Simulation summary

HfTi2CN2 (P-3m1) / PET-OMat-S (machine-learned potential) / softest optical mode frequency at q = 0 (negative if unstable): 123.3 cm-1
cubic AlFeLa$_2$O$_6$ (Fm$\bar{3}$m) / LDA / average DOS within approximately ±0.2 eV of the Fermi level: 0.446 states/eV per atom / spin polarisation of the electronic states near the Fermi level: -99.97 % / largest local magnetic moment (spin contribution): 0.810 Bohr magnetons
rhombohedral CdHg$_2$AgY$_4$ (R$\bar{3}$m) / PBEsol / average DOS within approximately ±0.2 eV of the Fermi level: 0.925 states/eV per atom / G$_{VRH}$: 29.78 GPa / Young's modulus E in the Hill approximation: 78.54 GPa / single-crystal elastic constant C11: 118.9 GPa / single-crystal elastic constant C12: 53.52 GPa / single-crystal elastic constant C13: 43.92 GPa
WGe2SiO8 (Immm) / PBE / average DOS within approximately ±0.4 eV of the Fermi level: 0.228 states/eV per atom